Simulation summary

PBEsol+DMFT predicts that intermetallic CoCu4In in F-43m, no. 216 (biaxially strained by +1.6% in the (001) plane) (remark: doubtful: the result may have an error that comes from the set-up or the analysis) has a largest lasting moment of a d shell in the paramagnet of 1.445 μB, a largest instantaneous moment of a d shell of 1.785 μB and a mass enhancement of the quasiparticles of 4.120.

PBEsol+DMFT predicts that LiCoSe2 (lithium cobalt selenide) in R-3m, no. 166 has a largest lasting moment of a d shell in the paramagnet of 0.027 μB and a largest instantaneous moment of a d shell of 1.293 μB.

PBEsol+DMFT gives MnCuS2 (manganese copper sulfide) in R-3m, no. 166 a largest lasting moment of a d shell in the paramagnet of 2.090 μB and a largest instantaneous moment of a d shell of 2.542 μB.

PBEsol+DMFT predicts that CoPtGeSi in P4mm, no. 99 (using the PtTiGeSi cell parameters) has a largest lasting moment of a d shell in the paramagnet of 0.441 μB, a largest instantaneous moment of a d shell of 1.435 μB and a mass enhancement of the quasiparticles of 1.631.

PBEsol+DMFT gives intermetallic Co7Al in Fm-3m, no. 225 a largest lasting moment of a d shell in the paramagnet of 0.717 μB, a largest instantaneous moment of a d shell of 1.641 μB and a mass enhancement of the quasiparticles of 2.073.

PBEsol+DMFT gives Ba2CoZnN2 (barium cobalt zinc nitride) in Pmmm, no. 47 a largest lasting moment of a d shell in the paramagnet of 1.455 μB, a largest instantaneous moment of a d shell of 1.886 μB and a mass enhancement of the quasiparticles of 5.864.

PBEsol+DMFT gives intermetallic VPd3 in P63/mmc, no. 194 a largest lasting moment of a d shell in the paramagnet of 1.313 μB, a largest instantaneous moment of a d shell of 2.273 μB and a mass enhancement of the quasiparticles of 2.119.

PBEsol+DMFT predicts that CoCs2SeSF in Cm, no. 8 (under uniaxial strain of +2% in the [11-20] direction) has a largest lasting moment of a d shell in the paramagnet of 0.018 μB and a largest instantaneous moment of a d shell of 1.343 μB.